With r2SCAN, we obtain for the (010) surface of Mg2HgZnO4 (space group Amm2) (15.9 Å film) an avg. NN distance r<sub>NN</sub> of 1.972 angstrom, a film thickness (nucleus to nucleus) of 14.75 angstrom and a minimum distance between any two atoms of 1.876 angstrom.

With PBEsol, we obtain for the ordered ZnS<sub>0.4</sub>Te<sub>0.6</sub> (11-20) surface (space group R3m, #160) (8.2 Å thick layer) an avg. NN distance r<sub>NN</sub> of 2.401 angstrom, a film thickness (nucleus to nucleus) of 7.029 angstrom and a minimum distance between any two atoms of 2.256 angstrom.

Calculations on the (001) face of naquite (iron monosilicide) (8.8 Å thick layer) with PBEsol (remark: doubtful) yield an avg. NN distance r<sub>NN</sub> of 2.272 angstrom, a film thickness (nucleus to nucleus) of 7.331 angstrom and a minimum distance between any two atoms of 2.247 angstrom.

With PBE, we obtain for the ZrNiGe<sub>2</sub> (100) surface (space group Pmn2<sub>1</sub>, #31) (5.9 Å thick layer) an avg. NN distance r<sub>NN</sub> of 2.527 angstrom, a film thickness (nucleus to nucleus) of 4.408 angstrom and a minimum distance between any two atoms of 2.346 angstrom.

Calculations on the (010) surface of ZnSiS3 (space group Cc) (16.7 Å film) with PBEsol yield an avg. NN distance r<sub>NN</sub> of 2.124 angstrom, a film thickness (nucleus to nucleus) of 15.24 angstrom and a minimum distance between any two atoms of 2.025 angstrom.

Calculations on the ordered Mg<sub>0.5</sub>Zn<sub>0.5</sub>O (010) surface (space group Cm, #8) (8.1 Å thick layer) with LDA yield an avg. NN distance r<sub>NN</sub> of 1.902 angstrom, a film thickness (nucleus to nucleus) of 6.473 angstrom and a minimum distance between any two atoms of 1.836 angstrom.

With PBE, we obtain for the K<sub>2</sub>SnTe<sub>3</sub> (001) surface (space group Cmce, #64) (8.8 Å thick layer) an avg. NN distance r<sub>NN</sub> of 3.023 angstrom, a film thickness (nucleus to nucleus) of 7.641 angstrom and a minimum distance between any two atoms of 2.742 angstrom.

With PBE, we obtain for the (10-10) surface of InGa5P3As3 (space group P31m) (12.0 Å film) an avg. NN distance r<sub>NN</sub> of 2.407 angstrom, a film thickness (nucleus to nucleus) of 11.02 angstrom and a minimum distance between any two atoms of 2.328 angstrom.

With r2SCAN, we obtain for the (10-10) surface of CsCaBr3 (space group P63/mmc) (13.4 Å film) an avg. NN distance r<sub>NN</sub> of 3.055 angstrom, a film thickness (nucleus to nucleus) of 11.38 angstrom and a minimum distance between any two atoms of 2.868 angstrom.

Calculations on the ordered Ge<sub>0.5</sub>Si<sub>0.5</sub>C (11-20) surface (space group R3m, #160) (9.5 Å thick layer) with PBEsol yield an avg. NN distance r<sub>NN</sub> of 1.711 angstrom, a film thickness (nucleus to nucleus) of 8.320 angstrom and a minimum distance between any two atoms of 1.343 angstrom.

Calculations on a sheet of BiSbS<sub>3</sub> (space group R3m, #160) (layer count 1) with PBE+D3(BJ) yield an avg. NN distance r<sub>NN</sub> of 2.734 angstrom, a vertical height h between the lowest and highest atoms of 6.579 angstrom and an a of 3.934 angstrom.

With PBE, we obtain for the ordered InSbSe<sub>0.5</sub>Te<sub>2.5</sub> (010) surface (space group Cm, #8) (4.3 Å thick layer) an avg. NN distance r<sub>NN</sub> of 2.741 angstrom, a film thickness (nucleus to nucleus) of 5.174 angstrom and a minimum distance between any two atoms of 2.582 angstrom.

Calculations on the TiNi<sub>2</sub>AuZn<sub>2</sub> (110) surface (space group P4mm, #99) (4.2 Å thick layer) with PBE yield an avg. NN distance r<sub>NN</sub> of 2.483 angstrom, a film thickness (nucleus to nucleus) of 2.761 angstrom and a minimum distance between any two atoms of 2.356 angstrom.

With PBEsol, we obtain for the (110) surface of PtNiSi2 (space group P4mm) (9.2 Å film) an avg. NN distance r<sub>NN</sub> of 2.341 angstrom, a film thickness (nucleus to nucleus) of 7.120 angstrom and a minimum distance between any two atoms of 2.273 angstrom.

Calculations on the Ti<sub>3</sub>SeS<sub>2</sub> (010) surface (space group Cm, #8) (9.8 Å thick layer) with PBEsol yield an avg. NN distance r<sub>NN</sub> of 2.424 angstrom, a film thickness (nucleus to nucleus) of 8.945 angstrom and a minimum distance between any two atoms of 2.341 angstrom.

With PBEsol, we obtain for the titanium dioxide-II (100) surface (space group Pbcn, #60) (4.5 Å thick layer) an avg. NN distance r<sub>NN</sub> of 1.785 angstrom, a film thickness (nucleus to nucleus) of 4.327 angstrom and a minimum distance between any two atoms of 1.773 angstrom.

Calculations on the rock salt tin selenide (001) surface (space group Fm-3m, #225) (8.9 Å thick layer) with PBEsol yield an avg. NN distance r<sub>NN</sub> of 2.874 angstrom, a film thickness (nucleus to nucleus) of 5.778 angstrom and a minimum distance between any two atoms of 2.859 angstrom.

Calculations on the (100) face of LiGaS<sub>2</sub> (lithium thiogallate) (space group Pmn2<sub>1</sub>, #31) (9.5 Å thick layer) with PBEsol yield an avg. NN distance r<sub>NN</sub> of 2.251 angstrom, a film thickness (nucleus to nucleus) of 8.278 angstrom and a minimum distance between any two atoms of 2.142 angstrom.

Calculations on a sheet of Hf2ZrS2Se4 (space group Cm) (1 layer) with PBE+D3(BJ) yield an avg. NN distance r<sub>NN</sub> of 2.601 angstrom, a vertical height h between the lowest and highest atoms of 3.259 angstrom, an a of 3.704 angstrom and a cell parameter along the b axis of 19.22 angstrom.

With PBEsol, we obtain for the Zr<sub>2</sub>CN (100) surface (space group P4/nmm, #129) (8.2 Å thick layer) an avg. NN distance r<sub>NN</sub> of 2.200 angstrom, a film thickness (nucleus to nucleus) of 6.467 angstrom and a minimum distance between any two atoms of 2.141 angstrom.

Calculations on the (010) surface of WZrSi2 (space group Pmc21) (15.0 Å film) with PBE yield an avg. NN distance r<sub>NN</sub> of 2.531 angstrom, a film thickness (nucleus to nucleus) of 13.91 angstrom and a minimum distance between any two atoms of 2.402 angstrom.

With PBEsol, we obtain for the trirutile-type magnesium tantalate (001) surface (13.8 Å thick layer) an avg. NN distance r<sub>NN</sub> of 1.928 angstrom, a film thickness (nucleus to nucleus) of 13.09 angstrom and a minimum distance between any two atoms of 1.852 angstrom.

With PBEsol, we obtain for the Fe<sub>2</sub>CoMn (110) surface (space group P4/mmm, #123) (3.9 Å thick layer) an avg. NN distance r<sub>NN</sub> of 2.352 angstrom, a film thickness (nucleus to nucleus) of 2.020 angstrom and a minimum distance between any two atoms of 2.321 angstrom.

Calculations on the PdNiGe (001) surface (space group P4/nmm, #129) (6.2 Å thick layer) with PBEsol yield an avg. NN distance r<sub>NN</sub> of 2.465 angstrom, a film thickness (nucleus to nucleus) of 4.059 angstrom and a minimum distance between any two atoms of 2.414 angstrom.